Relaxed structures from a DFT study of these cases:
- Si on Ga's site with added H near the interface of amorphous Al2O3 on β-Ga2O3(-201)
- Si on Ga's site near the interface of amorphous Al2O3 on β-Ga2O3(-201)

They can include metastable forms and reference structures, such as a clean host or a free molecule. Learned potentials proposed many of the starting structures, and made any amorphous part.

A periodic cell (Al48Ga59HO162Si, charge +2), relaxed in r2SCAN:
271
Lattice="10.5862 0 0 0.3246 10.5813 0 0 0 25.3893" pbc="T T T"
Al 0.458 9.932 0.021
Ga 5.971 8.674 0.121
Ga 3.677 6.654 0.206
Ga 9.879 2.255 0.342
Ga 7.827 0.137 0.416
Ga 1.688 4.233 0.432
O 3.372 4.854 0.834
O 5.443 6.94 0.797
O 0.982 2.676 1.099
O 0.392 5.511 1.081
O 7.596 9.075 1.052
O 4.763 9.944 1.109
O 9.59 0.465 1.183
O 3.881 1.907 1.242
O 6.209 4.01 1.165
O 8.385 6.128 1.168
O 6.652 1.421 1.277
O 2.615 7.679 1.293
O 10.483 8.486 1.315
O 1.847 10.425 1.317
O 8.823 3.373 1.43
Ga 6.46 5.876 2.012
Ga 4.341 3.752 2.08
Ga 2.078 1.596 2.225
Ga 1.036 7.175 2.23
Ga 8.69 8.018 2.181
Ga 3.214 9.271 2.152
Ga 5.076 0.781 2.407
Ga 7.274 2.886 2.478
Ga 9.388 4.934 2.471
Ga 10.84 10.107 2.622
O 4.947 5.295 3.139
O 2.774 3.195 3.186
O 7.126 7.347 3.173
O 3.32 0.379 3.299
O 5.508 2.514 3.344
O 9.895 6.707 3.263
O 7.674 4.627 3.369
O 2.061 6.032 3.448
O 4.278 8.194 3.438
O 1.487 8.826 3.407
O 0.634 1.065 3.504
O 9.264 9.435 3.474
O 6.446 10.258 3.539
O 8.316 1.768 3.631
O 10.514 3.933 3.601
Ga 3.783 6.49 3.924
Ga 5.988 8.53 4.001
Ga 10.011 2.257 4.146
Ga 1.661 4.348 4.06
Ga 7.796 0.093 4.155
Ga 3.19 0.519 5.138
Ga 9.757 6.885 5.116
Ga 5.383 2.632 5.187
Ga 7.576 4.763 5.203
Ga 1.374 8.962 5.23
O 4.875 0.959 5.762
O 7.057 3.099 5.797
O 9.265 5.227 5.772
O 0.839 7.296 5.77
O 3.05 9.445 5.781
O 1.503 4.486 5.945
O 3.675 6.596 5.861
O 5.861 8.7 5.909
O 7.682 0.259 6.008
O 2.067 1.698 5.991
O 9.872 2.394 6.008
O 4.239 3.818 5.982
O 6.431 5.947 5.985
O 8.625 8.052 5.973
O 10.797 10.164 6.001
Ga 4.865 5.369 6.927
Ga 1.913 6.229 6.908
Ga 4.106 8.341 6.894
Ga 0.502 1.128 6.986
Ga 8.108 2.026 7.005
Ga 2.682 3.231 6.969
Ga 10.297 4.142 6.985
Ga 7.073 7.489 6.951
Ga 9.24 9.592 6.986
Ga 6.255 10.477 6.975
O 9.314 0.782 8.008
O 6.547 1.444 8.031
O 0.921 2.899 7.999
O 8.733 3.573 8.038
O 3.113 5.034 7.985
O 5.268 7.121 7.975
O 2.562 7.745 7.987
O 7.463 9.229 7.994
O 4.727 9.845 8.037
O 0.398 5.649 8.06
O 1.531 0.058 8.26
O 3.706 2.196 8.264
O 5.841 4.376 8.32
O 8.081 6.442 8.263
O 10.281 8.537 8.259
Ga 3.242 0.492 8.756
Ga 5.404 2.651 8.791
Ga 7.575 4.765 8.804
Ga 9.792 6.849 8.779
Ga 1.411 8.935 8.76
Ga 9.177 0.935 9.846
Ga 0.768 3.051 9.84
Ga 2.828 5.219 9.775
Ga 5.114 7.411 9.766
Ga 7.346 9.389 9.838
O 0.294 1.366 10.402
O 2.452 3.548 10.418
O 6.79 7.729 10.432
O 9.035 9.825 10.407
O 4.531 5.736 10.549
O 3.099 0.616 10.644
O 8.023 2.131 10.636
O 10.211 4.27 10.62
O 6.158 10.579 10.598
O 5.291 2.803 10.679
O 7.446 4.905 10.695
O 9.686 7.015 10.669
O 3.854 8.389 10.722
O 1.343 9.002 10.677
O 1.888 6.494 10.762
H 4.164 6.122 11.39
Ga 1.338 0.316 11.615
Ga 6.482 1.512 11.648
Ga 10.056 8.758 11.641
Ga 4.636 10.02 11.647
Ga 3.526 2.453 11.652
Ga 8.681 3.66 11.662
Ga 0.225 5.777 11.695
Ga 7.854 6.647 11.7
Si 2.387 7.943 11.699
Ga 5.784 4.448 11.79
O 1.993 1.82 12.625
O 4.115 4.026 12.636
O 10.703 10.292 12.587
O 4.711 1.182 12.704
O 6.256 6.094 12.671
O 8.531 8.173 12.657
O 2.805 9.454 12.659
O 7.526 0.433 12.812
O 9.729 2.577 12.811
O 6.96 3.286 12.778
O 1.289 4.694 12.823
O 9.114 5.451 12.762
O 3.434 6.88 12.765
O 0.859 7.604 12.751
O 5.677 8.924 12.807
Ga 9.217 0.904 13.349
Ga 0.822 3.01 13.399
Ga 7.368 9.354 13.429
Ga 2.929 5.176 13.467
Ga 5.135 7.314 13.483
Al 4.657 1.22 14.525
Al 2.775 9.728 14.455
Al 6.909 3.378 14.596
Al 9.133 5.526 14.6
Al 0.591 7.669 14.622
O 4.436 10.152 14.893
O 6.29 1.753 14.976
O 1.291 0.278 15.1
O 8.575 3.897 15.054
O 0.196 5.997 15.069
O 9.079 0.986 15.17
O 0.751 2.955 15.215
O 5.674 4.546 15.201
O 2.19 8.231 15.18
O 3.519 2.336 15.331
O 2.898 5.107 15.255
O 7.991 6.701 15.291
O 5.295 7.381 15.303
O 7.25 9.49 15.253
O 9.984 8.77 15.374
Al 6.425 6.096 15.941
Al 1.851 1.732 16.006
Al 7.288 0.693 16.125
Al 4.07 3.913 16.098
Al 9.64 2.764 16.216
Al 5.545 9.069 16.177
Al 10.481 10.373 16.178
Al 8.451 8.301 16.43
Al 1.354 5.169 16.455
O 5.619 0.147 17.029
O 7.949 2.3 17.003
Al 2.334 8.323 17.016
O 0.102 1.401 17.102
O 10.476 4.198 17.181
O 3.945 9.072 17.249
O 8.708 10.216 17.228
O 1.474 6.792 17.329
O 6.725 8.072 17.323
O 2.656 4.185 17.401
O 6.936 5.25 17.388
O 1.034 9.497 17.426
O 2.598 1.054 17.534
O 5.092 3.517 17.651
O 9.297 7.19 17.689
Al 4.084 0.161 17.924
Al 6.97 3.401 18.091
Al 1.065 0.458 18.289
Al 8.216 5.928 18.37
Al 3.806 4.11 18.719
Al 0.309 7.401 18.7
Al 7.784 0.507 18.848
Al 10.215 4.09 18.922
O 8.462 4.233 18.976
O 6.624 1.894 19.144
Al 6.613 8.245 19.116
O 4.165 5.557 19.649
O 10.689 5.736 19.555
O 2.103 7.907 19.578
O 4.369 0.436 19.665
O 7.479 6.788 19.72
O 4.912 8.331 19.705
O 7.539 9.605 19.706
O 0.471 2.852 19.84
O 1.167 0.164 19.95
O 9.146 0.673 19.887
O 10.296 8.575 19.916
O 3.482 2.925 19.984
Al 3.597 7.168 20.114
Al 5.217 2.056 20.277
Al 1.94 3.051 20.817
Al 1.229 9.097 20.843
Al 4.41 9.704 20.796
Al 10.527 1.261 20.91
Al 9.055 9.581 20.879
O 5.812 3.708 20.953
Al 5.024 5.287 21.332
Al 0.321 5.804 21.309
Al 7.981 6.478 21.4
O 1.659 4.642 21.664
O 9.238 5.222 21.838
O 4.078 6.848 21.797
O 2.908 9.408 21.76
O 8.644 8.015 21.926
O 10.599 10.223 21.92
O 5.4 1.463 21.972
O 1.567 1.808 21.952
O 0.911 7.312 21.988
O 6.4 6.226 22.073
O 5.537 9.304 22.087
O 9.494 2.196 22.237
O 8.141 10.533 22.318
Al 6.156 0.055 22.749
Al 5.606 3.124 22.758
O 4.285 4.39 22.754
Al 5.478 7.627 22.827
Al 8.889 3.722 22.9
Al 9.256 0.635 23.215
Al 2.645 4.744 23.165
O 7.189 3.694 23.488
Al 3.099 9.395 23.553
Al 1.735 1.705 23.676
Al 0.977 7.358 23.725
Al 8.622 8.278 23.676
O 6.914 7.949 23.996
O 3.051 0.516 24.1
O 2.059 3.392 24.152
O 2.186 6.114 24.218
O 9.865 7.029 24.238
O 4.261 8.139 24.191
O 1.522 8.938 24.263
O 0.234 1.018 24.363
O 5.267 2.41 24.409
O 9.748 4.128 24.421
O 9.405 9.718 24.408
O 6.198 10.488 24.508
O 8.254 1.666 24.684
Al 4.483 0.965 25.139
Al 6.816 2.875 25.139
Al 9.578 5.649 25.296

A periodic cell (Al48Ga59HO162Si, charge +2), relaxed in r2SCAN:
271
Lattice="10.5862 0 0 0.3246 10.5813 0 0 0 25.3893" pbc="T T T"
Al 0.463 9.93 0.021
Ga 5.975 8.674 0.122
Ga 3.683 6.651 0.205
Ga 9.886 2.25 0.341
Ga 7.832 0.136 0.415
Ga 1.695 4.228 0.434
O 3.379 4.851 0.831
O 5.449 6.937 0.793
O 7.603 9.073 1.048
O 0.989 2.67 1.098
O 0.399 5.507 1.079
O 4.769 9.942 1.108
O 9.596 0.461 1.181
O 3.886 1.905 1.24
O 6.215 4.009 1.161
O 8.395 6.127 1.165
O 6.658 1.421 1.271
O 2.619 7.676 1.29
O 10.49 8.482 1.313
O 1.853 10.421 1.317
O 8.831 3.37 1.422
Ga 6.467 5.872 2.009
Ga 4.347 3.751 2.079
Ga 3.22 9.267 2.15
Ga 2.085 1.592 2.226
Ga 1.043 7.171 2.23
Ga 8.697 8.014 2.179
Ga 5.081 0.781 2.404
Ga 7.282 2.883 2.473
Ga 9.399 4.93 2.466
Ga 10.847 10.102 2.623
O 4.952 5.294 3.135
O 2.78 3.192 3.184
O 7.132 7.345 3.164
O 3.326 0.375 3.298
O 5.515 2.512 3.338
O 9.905 6.701 3.264
O 7.685 4.621 3.357
O 2.066 6.026 3.446
O 4.282 8.19 3.433
O 1.492 8.819 3.408
O 0.642 1.059 3.504
O 9.27 9.43 3.471
O 6.453 10.257 3.529
O 8.326 1.762 3.621
O 10.523 3.928 3.599
Ga 3.788 6.486 3.925
Ga 5.993 8.528 3.988
Ga 7.803 0.089 4.149
Ga 10.019 2.251 4.142
Ga 1.669 4.344 4.066
Ga 3.196 0.515 5.138
Ga 9.781 6.871 5.119
Ga 5.389 2.626 5.183
Ga 7.588 4.747 5.19
Ga 1.384 8.949 5.232
O 4.884 0.953 5.755
O 7.071 3.081 5.78
O 9.273 5.215 5.767
O 0.858 7.285 5.786
O 3.057 9.439 5.78
O 6.438 5.939 5.938
O 3.677 6.59 5.859
O 5.874 8.7 5.893
O 7.691 0.248 6.004
O 2.078 1.692 5.999
O 9.881 2.381 6.003
O 4.234 3.808 5.967
O 1.507 4.48 5.95
O 8.649 8.043 5.973
O 10.808 10.152 6.005
Ga 4.875 5.352 6.896
Ga 1.925 6.215 6.944
Ga 7.086 7.474 6.912
Ga 4.115 8.338 6.892
Ga 0.511 1.12 6.983
Ga 8.113 2.015 6.999
Ga 2.686 3.235 6.983
Ga 10.309 4.133 6.978
Ga 9.248 9.587 6.989
Ga 6.264 10.469 6.965
O 5.302 7.099 7.908
O 9.319 0.77 8.004
O 6.555 1.428 8.033
O 0.928 2.889 7.997
O 8.757 3.552 8.034
O 3.115 5.027 8.009
O 2.59 7.74 8.008
O 7.462 9.217 7.992
O 4.734 9.843 8.023
O 0.383 5.648 8.055
O 5.896 4.331 8.239
O 1.536 0.048 8.269
O 3.711 2.192 8.266
O 8.073 6.436 8.258
O 10.287 8.537 8.274
Ga 3.252 0.486 8.742
Ga 5.411 2.645 8.788
Ga 7.601 4.742 8.794
Ga 9.784 6.848 8.776
Ga 1.42 8.922 8.761
Ga 5.264 7.111 9.703
Ga 9.175 0.929 9.839
Ga 0.77 3.051 9.831
Ga 7.311 9.392 9.831
Ga 2.954 5.209 9.857
O 0.293 1.359 10.395
O 2.442 3.539 10.432
O 4.661 5.572 10.44
O 6.811 7.717 10.447
O 9.013 9.822 10.405
O 5.837 0.011 10.636
O 3.097 0.584 10.639
O 8.025 2.138 10.619
O 10.194 4.253 10.61
O 5.267 2.778 10.674
O 7.458 4.922 10.682
O 9.704 7.018 10.676
O 1.41 8.967 10.685
O 1.907 6.459 10.827
O 3.995 8.243 10.766
H 4.612 8.043 11.496
Ga 1.334 0.298 11.598
Ga 6.497 1.568 11.646
Ga 10.021 8.754 11.641
Ga 3.503 2.487 11.664
Ga 8.652 3.666 11.659
Ga 5.69 4.532 11.722
Ga 0.216 5.736 11.668
Ga 7.854 6.634 11.724
Ga 4.654 10.177 11.736
Si 2.309 7.879 11.8
O 1.978 1.804 12.618
O 10.689 10.285 12.565
O 4.695 1.216 12.744
O 6.918 3.318 12.739
O 4.095 4.016 12.667
O 6.253 6.106 12.701
O 8.507 8.178 12.664
O 2.822 9.448 12.651
O 7.498 0.437 12.815
O 9.703 2.571 12.806
O 1.259 4.683 12.834
O 9.108 5.452 12.764
O 0.829 7.627 12.785
O 5.62 8.884 12.788
O 3.363 6.939 12.896
Ga 9.2 0.893 13.343
Ga 0.801 2.992 13.392
Ga 7.328 9.351 13.419
Ga 2.908 5.184 13.451
Ga 5.104 7.26 13.555
Al 2.769 9.729 14.458
Al 4.65 1.234 14.571
Al 6.882 3.407 14.556
Al 9.123 5.53 14.603
Al 0.58 7.674 14.658
O 4.433 10.154 14.888
O 6.288 1.78 14.975
O 8.549 3.902 15.046
O 1.282 0.28 15.095
O 10.769 6.001 15.08
O 9.066 0.983 15.165
O 0.729 2.948 15.208
O 5.66 4.567 15.205
O 2.875 5.102 15.248
O 2.176 8.247 15.204
O 7.223 9.498 15.242
O 7.982 6.706 15.301
O 3.502 2.343 15.351
O 5.285 7.381 15.355
O 9.968 8.776 15.386
Al 1.83 1.735 16.009
Al 6.426 6.094 15.962
Al 7.285 0.712 16.12
Al 4.053 3.929 16.102
Al 9.628 2.772 16.211
Al 5.54 9.082 16.194
Al 10.469 10.378 16.183
Al 8.441 8.309 16.441
Al 1.35 5.179 16.456
O 5.601 0.175 17.015
O 7.953 2.301 17.013
Al 2.328 8.337 17.04
O 0.091 1.406 17.099
O 10.472 4.201 17.177
O 8.694 10.222 17.225
O 1.462 6.804 17.329
O 6.727 8.096 17.337
O 3.94 9.091 17.26
O 2.654 4.207 17.411
O 6.936 5.253 17.406
O 1.021 9.509 17.434
O 2.581 1.065 17.54
O 5.088 3.523 17.649
O 9.29 7.194 17.696
Al 4.073 0.181 17.929
Al 6.968 3.404 18.094
Al 1.049 0.47 18.297
Al 8.22 5.928 18.384
Al 3.809 4.119 18.722
Al 0.302 7.404 18.701
Al 7.789 0.518 18.849
Al 10.219 4.09 18.92
O 8.466 4.232 18.982
O 6.623 1.899 19.146
Al 6.618 8.254 19.129
O 10.688 5.738 19.554
O 2.11 7.916 19.569
O 4.369 0.445 19.667
O 4.171 5.565 19.652
O 7.482 6.795 19.728
O 4.916 8.338 19.709
O 7.544 9.616 19.71
O 0.478 2.853 19.835
O 9.158 0.679 19.88
O 10.299 8.578 19.919
O 1.174 0.166 19.954
O 3.487 2.932 19.985
Al 3.601 7.175 20.117
Al 5.218 2.063 20.28
Al 1.944 3.055 20.817
Al 1.233 9.1 20.843
Al 4.413 9.711 20.799
Al 10.533 1.264 20.914
Al 9.059 9.587 20.882
O 5.816 3.713 20.953
Al 5.027 5.292 21.334
Al 0.323 5.806 21.309
Al 7.984 6.482 21.408
O 1.662 4.644 21.663
O 9.241 5.225 21.839
O 4.082 6.853 21.798
O 2.912 9.41 21.761
O 8.649 8.02 21.929
O 10.602 10.227 21.92
O 5.403 1.467 21.973
O 1.572 1.812 21.952
O 0.917 7.314 21.984
O 6.402 6.229 22.078
O 5.542 9.308 22.087
O 9.499 2.199 22.235
O 8.145 10.541 22.314
Al 6.162 0.059 22.749
Al 5.61 3.128 22.759
O 4.288 4.393 22.754
Al 5.481 7.631 22.829
Al 8.895 3.724 22.899
Al 9.259 0.638 23.217
Al 2.648 4.745 23.166
O 7.195 3.695 23.487
Al 3.104 9.397 23.555
Al 1.74 1.706 23.677
Al 0.984 7.36 23.723
Al 8.628 8.277 23.68
O 6.919 7.951 23.996
O 3.057 0.518 24.099
O 2.064 3.393 24.151
O 2.192 6.117 24.215
O 9.873 7.029 24.235
O 4.266 8.142 24.192
O 1.527 8.94 24.261
O 0.239 1.018 24.361
O 5.272 2.412 24.408
O 9.757 4.13 24.416
O 9.41 9.718 24.407
O 6.204 10.49 24.507
O 8.261 1.664 24.68
Al 4.49 0.966 25.138
Al 6.823 2.874 25.138
Al 9.587 5.648 25.293

A periodic cell (Al48Ga59HO162Si, charge +2), relaxed in r2SCAN:
271
Lattice="10.5862 0 0 0.3246 10.5813 0 0 0 25.3893" pbc="T T T"
Al 0.459 9.946 0.007
Ga 5.976 8.681 0.118
Ga 3.68 6.663 0.195
Ga 9.877 2.271 0.325
Ga 7.825 0.147 0.403
Ga 1.692 4.238 0.423
O 3.371 4.867 0.839
O 5.442 6.951 0.804
O 0.976 2.686 1.099
O 0.399 5.523 1.08
O 7.598 9.09 1.056
O 4.765 9.944 1.113
O 9.589 0.476 1.176
O 3.877 1.907 1.235
O 6.201 4.029 1.161
O 8.396 6.142 1.166
O 6.649 1.434 1.271
O 2.623 7.68 1.303
O 10.487 8.494 1.314
O 1.848 10.432 1.315
O 8.821 3.389 1.421
Ga 6.457 5.885 2.011
Ga 4.34 3.766 2.076
Ga 3.219 9.279 2.142
Ga 2.077 1.6 2.214
Ga 1.036 7.175 2.216
Ga 8.698 8.026 2.17
Ga 5.069 0.795 2.396
Ga 7.265 2.905 2.461
Ga 9.384 4.953 2.463
Ga 10.839 10.116 2.603
O 2.773 3.201 3.167
O 4.936 5.316 3.152
O 7.133 7.355 3.156
O 3.313 0.378 3.302
O 5.502 2.531 3.329
O 9.909 6.722 3.269
O 7.668 4.644 3.355
O 1.489 8.834 3.399
O 0.625 1.066 3.505
O 2.054 6.052 3.476
O 4.27 8.212 3.466
O 9.273 9.451 3.474
O 6.439 10.269 3.521
O 8.308 1.787 3.607
O 10.515 3.95 3.584
Ga 3.774 6.509 3.937
Ga 1.665 4.349 4.041
Ga 6 8.536 3.974
Ga 7.788 0.113 4.113
Ga 10.001 2.276 4.102
Ga 3.192 0.527 5.142
Ga 9.771 6.896 5.123
Ga 5.38 2.662 5.172
Ga 7.563 4.779 5.189
Ga 1.383 8.969 5.203
O 4.88 0.982 5.737
O 9.258 5.236 5.75
O 7.063 3.106 5.774
O 0.848 7.331 5.831
O 3.031 9.455 5.837
O 2.066 1.761 5.91
O 4.227 3.872 5.921
O 1.499 4.496 5.922
O 6.4 5.975 5.928
O 3.613 6.678 5.931
O 8.586 8.065 5.899
O 5.876 8.717 5.878
O 7.678 0.285 5.972
O 9.857 2.413 5.972
O 10.839 10.136 6.085
Ga 0.494 1.238 6.916
Ga 2.698 3.251 6.942
Ga 4.874 5.378 6.926
Ga 1.891 6.167 6.902
Ga 7.078 7.484 6.93
Ga 4.205 8.38 6.857
Ga 9.149 9.616 6.919
Ga 8.108 2.043 7.01
Ga 10.281 4.165 6.983
Ga 6.254 10.511 6.969
O 9.325 0.784 8.008
O 6.566 1.44 8.017
O 0.927 2.95 7.985
O 8.752 3.569 8.025
O 3.129 5.053 7.968
O 0.367 5.681 8.001
O 5.269 7.122 7.954
O 7.425 9.235 7.98
O 4.712 9.891 7.967
O 1.566 0.242 8.157
O 3.748 2.223 8.199
O 5.904 4.328 8.214
O 8.075 6.418 8.217
O 10.108 8.522 8.167
O 2.432 7.879 8.335
Ga 1.093 9.275 8.461
Ga 3.281 0.536 8.755
Ga 5.436 2.647 8.793
Ga 7.595 4.745 8.811
Ga 9.77 6.827 8.802
Ga 3.107 5.008 9.825
Ga 5.33 7.141 9.807
Ga 9.214 0.905 9.875
Ga 0.785 3.034 9.858
Ga 7.379 9.378 9.857
Si 2.495 7.851 10.042
O 0.35 1.319 10.399
O 2.509 3.418 10.402
O 4.752 5.524 10.424
O 6.931 7.677 10.422
O 1.377 9.005 10.38
O 9.093 9.777 10.41
O 2.001 6.375 10.497
O 3.999 8.304 10.45
O 3.147 0.607 10.605
O 8.053 2.111 10.621
O 6.176 10.537 10.628
O 5.315 2.751 10.655
O 10.26 4.264 10.654
O 7.505 4.889 10.677
O 9.734 6.987 10.659
Ga 1.422 0.286 11.677
Ga 6.508 1.506 11.65
Ga 3.567 2.399 11.681
Ga 8.699 3.643 11.665
Ga 5.751 4.485 11.735
Ga 7.896 6.607 11.746
Ga 10.079 8.678 11.736
Ga 4.617 10.02 11.717
Ga 0.232 5.81 11.798
O 2.011 1.843 12.633
O 10.752 10.248 12.565
O 4.761 1.174 12.723
O 6.956 3.28 12.741
O 4.152 3.957 12.653
O 6.315 6.056 12.696
O 8.492 8.162 12.664
O 2.942 9.694 12.656
O 7.562 0.42 12.807
O 9.748 2.544 12.807
O 1.347 4.678 12.796
O 9.108 5.392 12.789
O 0.576 7.465 12.819
O 5.686 8.873 12.78
O 3.513 6.786 12.921
H 2.817 7.464 12.97
Ga 9.261 0.864 13.348
Ga 0.83 3.012 13.398
Ga 7.354 9.357 13.425
Ga 2.986 5.083 13.495
Ga 5.21 7.268 13.505
Al 2.797 9.757 14.418
Al 4.679 1.202 14.546
Al 6.902 3.37 14.555
Al 9.138 5.483 14.632
Al 0.54 7.622 14.62
O 4.468 10.136 14.924
O 6.312 1.746 14.986
O 1.295 0.264 15.116
O 8.563 3.855 15.068
O 0.198 5.941 15.118
O 2.173 8.231 15.109
O 9.097 0.962 15.17
O 0.754 2.938 15.217
O 5.678 4.529 15.208
O 3.533 2.311 15.349
O 2.899 5.05 15.282
O 8.006 6.672 15.31
O 5.328 7.364 15.327
O 7.252 9.486 15.251
O 9.979 8.751 15.397
Al 1.857 1.718 16.013
Al 6.44 6.068 15.954
Al 7.306 0.672 16.125
Al 4.078 3.885 16.124
Al 9.647 2.732 16.227
Al 5.56 9.056 16.18
Al 10.496 10.349 16.181
Al 8.462 8.29 16.447
Al 1.358 5.141 16.466
Al 2.346 8.309 16.944
O 7.974 2.253 17.05
O 5.639 0.133 17.051
O 0.115 1.376 17.111
O 10.478 4.165 17.193
O 3.951 9.048 17.245
O 8.721 10.193 17.232
O 1.505 6.785 17.321
O 6.745 8.068 17.335
O 2.653 4.16 17.434
O 6.95 5.229 17.403
O 1.051 9.463 17.427
O 2.609 1.034 17.54
O 5.1 3.507 17.668
O 9.315 7.177 17.7
Al 4.094 0.14 17.925
Al 6.984 3.388 18.104
Al 1.083 0.426 18.286
Al 8.229 5.921 18.38
Al 3.815 4.103 18.734
Al 0.338 7.405 18.693
Al 7.791 0.517 18.833
Al 10.222 4.081 18.93
O 8.47 4.228 18.997
Al 6.624 8.248 19.119
O 6.627 1.894 19.165
O 10.705 5.729 19.551
O 2.098 7.885 19.613
O 4.371 0.431 19.669
O 4.179 5.553 19.66
O 7.485 6.787 19.724
O 4.92 8.328 19.71
O 7.544 9.612 19.707
O 9.149 0.67 19.888
O 0.475 2.846 19.853
O 10.301 8.57 19.916
O 1.172 0.152 19.951
O 3.493 2.922 20.003
Al 3.604 7.163 20.115
Al 5.218 2.051 20.282
Al 1.946 3.05 20.82
Al 1.232 9.086 20.846
Al 4.41 9.7 20.797
Al 10.535 1.257 20.9
Al 9.059 9.584 20.865
O 5.82 3.709 20.964
Al 5.035 5.289 21.336
Al 0.332 5.808 21.301
Al 7.99 6.48 21.399
O 1.667 4.643 21.667
O 9.249 5.227 21.842
O 4.087 6.85 21.803
O 2.911 9.409 21.766
O 8.647 8.019 21.923
O 10.602 10.225 21.922
O 5.401 1.465 21.981
O 1.575 1.804 21.953
O 0.91 7.312 21.997
O 6.411 6.229 22.08
O 5.535 9.306 22.095
O 9.499 2.199 22.236
O 8.143 10.531 22.322
Al 6.159 0.056 22.746
Al 5.612 3.13 22.755
O 4.295 4.4 22.765
Al 5.484 7.627 22.825
Al 8.897 3.726 22.892
Al 9.261 0.637 23.202
Al 2.653 4.75 23.162
O 7.197 3.703 23.489
Al 3.104 9.397 23.552
Al 1.741 1.708 23.672
Al 0.979 7.362 23.728
Al 8.625 8.288 23.667
O 6.919 7.955 24
O 3.055 0.518 24.103
O 2.068 3.395 24.151
O 2.188 6.115 24.223
O 9.867 7.038 24.241
O 4.265 8.14 24.198
O 1.528 8.941 24.269
O 0.238 1.024 24.361
O 5.27 2.422 24.409
O 9.758 4.129 24.421
O 9.408 9.725 24.408
O 6.203 10.495 24.511
O 8.255 1.676 24.681
Al 4.487 0.976 25.129
Al 6.82 2.886 25.131
Al 9.584 5.655 25.289
